First-principles data

Compound  Symmetry  Case  Theory  Remark  Theoretical minimum direct band gap [eV]  experimental value
Sb4S2SeTe3  Cm, #8  2D sheet, layer number N = 1  GW (G0W0@r2SCAN)  -  1.579  -
Li2O  P42/mnm  (001) surface, 9.2 Å film  GW (G0W0@r2SCAN)  doubtful  5.647  -
(010)-oriented SrS2 surface  C2/c, #15  9.0 Å thick film  HSE06  -  2.579  -
(100)-oriented BiCuS2 surface  Fdd2, #43  9.5 Å thick film  HSE06  -  1.564  bulk BiCuS2 (Pnma): band gap = 1.65 eV (approximate value)
(11-20)-oriented AlIrBaO6 surface  P312, #149  10.1 Å thick film  HSEsol  -  1.100  -
(010)-oriented Cd3S2Se surface  Fdd2, #43  6.3 Å thick film  HSE06  -  2.606  -
HgCd2Te3  Imm2, #44  -  HSE06  -  0.940  -
(010)-oriented BaO6Cl2 surface  Fdd2, #43  13.3 Å thick film  HSE06  -  7.130  -
Cd3ZnS4  R3m  (11-20) surface, 6.0 Å film  HSE06  -  2.851  -
(010)-oriented BiScSe3 surface  P21/m, #11  7.9 Å thick film  TASK  -  2.140  -
(010)-oriented BiScSr2O6 surface  P21/c, #14  11.6 Å thick film  PBEsol  -  1.214  -
In2SeS  P63mc  sheet, 1 layer  rVV10  -  1.509  -